With DFT-r2SCAN, we obtain for ThCr2Si2-type SrRh$_2$As$_2$ a mean Bader basin volume (Sr) of 19.1 Å³, a mean Bader basin volume (Rh) of 18.3 Å³ and a mean Bader basin volume (As) of 21.9 Å³.
Calculations on CsTiI$_3$ (space group C2/c) with DFT-HSE06 yield a sizes of the largest moments within atomic spheres (Ti) of 1.64 μB.
With DFT-r2SCAN, we obtain for Sc2CBi (space group P63/mmc) an interband ε2 (0.5 eV) of 32, an interband ε2 (0.75 eV) of 30, an interband ε2 (1 eV) of 35, an interband ε2 (1.25 eV) of 27, an interband ε2 (1.5 eV) of 10 and an interband ε2 (2 eV) of 14.
With r²SCAN+U, we obtain for Ni2MnF6 (space group P-31m) a magnetisation of 0.11 T.
With DFT-r2SCAN, we obtain for IrPS (space group Pca2$_1$) an electron density of states mass of 0.61 m_e, an effective density of conduction states at 300 K of 1.2e+19 per cm³, a distance to the next conduction band of 0.90 eV, a hole mass of 0.79 m_e, a hole density of states mass of 1.8 m_e and an effective density of valence states at 300 K of 5.9e+19 per cm³.
With DFT-HSE06, we obtain for C$_8$H$_{15}$N$_3$O$_2$S (space group P-1) a theoretical band gap of 4.15 eV.
With DFT-HSE06, we obtain for Sr$_2$PaNpO$_8$ (space group P2/m) a theoretical band gap of 2.56 eV.
Calculations on Na$_2$GeBr$_4$ (space group Pbam) with r²SCAN+rVV10 yield a hole mass (along b) of 1.0 m_e, a hole mass (along c) of 1.8 m_e and a hole mass (along a) of 2.8 m_e.
Calculations on Cs$_3$Cu$_2$I$_5$ (space group Pnma) with r²SCAN+rVV10 yield a distance to the next valence band of 0.00 eV.
Calculations on Hg$_3$HfO$_2$F$_6$ (space group R-3m) with r²SCAN+rVV10 shifted to the HSE06 gap yield a refractive index at long wavelengths of 1.84, an electronic permittivity of 3.37, a refractive index at 589 nm of 1.88, a birefringence at long wavelengths of 0.210, a birefringence at 589 nm of 0.234 and an onset of direct absorption at 1 per μm of 3.72 eV.
Calculations on Rh$_2$GeAs (space group Pmn2$_1$) with DFT-r2SCAN yield a states at the Fermi level per eV per atom of its element (Rh 4d) of 0.17, a states at the Fermi level per eV per atom of its element (Ge 4s) of 0.018, a states at the Fermi level per eV per atom of its element (Ge 4p) of 0.092, a states at the Fermi level per eV per atom of its element (As 4s) of 0.023 and a states at the Fermi level per eV per atom of its element (As 4p) of 0.13.
Calculations on NbCrCo (space group Imma) with DFT-r2SCAN yield a field gradient Vzz (Nb) of -1.44 ×10²¹ V/m², a field gradient's asymmetry (Nb) of 0.55, a quadrupole coupling size (Nb) of 11.2 MHz, a highest NQR line (Nb) of 1.81 MHz, a field gradient Vzz (Cr) of -1.77 ×10²¹ V/m² and a field gradient's asymmetry (Cr) of 0.62.
Calculations on Ca2Pd4AgSb3 (space group P-4m2) with DFT-r2SCAN yield a width of hyperbolic range of 0.00 eV and a mean interband ε2 from 800 to 2500 nm of 25.
With DFT-r2SCAN, we obtain for Zn$_{12}$InGa$_7$ (space group R-3m) a nearest neighbours (Zn–Ga) of 2.57 Å, a nearest neighbours (Zn–Zn) of 2.57 Å, a nearest neighbours (Ga–Ga) of 2.96 Å and a nearest neighbours (In–Ga) of 3.14 Å.
Calculations on NaTlMnCl5 (space group C2/c) with r²SCAN+U+rVV10 yield an energy above hull of 158 meV/atom, a density of 3.48 g/cm³ and a formation energy with spin-orbit coupling of -1.325 eV/atom.
With r²SCAN+rVV10, we obtain for Sr$_3$AuSn$_3$Bi$_2$ (space group P-62m) a plasma frequency of 4.16 eV, a rms Fermi velocity of 6.22 ×10⁵ m/s, a resistivity times mean free path of 19.2 ×10⁻¹⁶ Ω m², a lowest plasma frequency of 3.62 eV, a highest plasma frequency of 4.41 eV and a resistivity times mean free path along best axis of 17.0 ×10⁻¹⁶ Ω m².
Calculations on BaSe$_3$ (space group P-42$_1$m) with r²SCAN+rVV10 shifted to the HSE06 gap yield a refractive index at long wavelengths of 2.71, an electronic permittivity of 7.35, a refractive index at 589 nm of 3.05, a birefringence at long wavelengths of 0.085, a birefringence at 589 nm of 0.150 and an onset of direct absorption at 1 per μm of 2.16 eV.
Calculations on W$_3$Mn$_{20}$C$_6$ (space group R-3m) with DFT-r2SCAN yield a log moment slope with log volume of 2.26 and a hydrostatic bulk modulus of 146 GPa.
Calculations on ScTiCoRu (space group P4mm) with DFT-r2SCAN yield a plasma frequency of 3.39 eV, a rms Fermi velocity of 4.68 ×10⁵ m/s, a resistivity times mean free path of 21.5 ×10⁻¹⁶ Ω m², a lowest plasma frequency of 2.99 eV, a highest plasma frequency of 3.57 eV and a resistivity times mean free path along best axis of 18.4 ×10⁻¹⁶ Ω m².
With DFT-r2SCAN, we obtain for Ca2Ir3PtGa4 (space group P-4m2) a states at Fermi level with spin-orbit coupling of 0.36 per eV per atom.
Calculations on Ba4AsPCl2 (space group P2/m) with DFT-HSE06 yield a theoretical band gap of 1.71 eV.
Calculations on La$_8$CuZn$_2$ (space group C2/m) with DFT-r2SCAN yield a nearest neighbours (La–Zn) of 3.07 Å and a nearest neighbours (La–Cu) of 3.09 Å.
Calculations on RhIrZn$_2$ (space group Cm) with DFT-r2SCAN yield a unscreened plasma energy of free electrons of 4.97 eV, a least unscreened plasma energy over polarisations of 3.47 eV, a lowest plasmon of 13.45 eV, a plasmonic quality −ε1/ε2 at 633 nm of 0.00, a sunlight absorbed by an opaque piece of 38 % and a daylight through a 10 nm film of 16 %.
With r²SCAN+rVV10, we obtain for VTe$_2$ (space group C2/m) a site moments (V) of 1.55 μB and a site moments (Te) of -0.14 μB.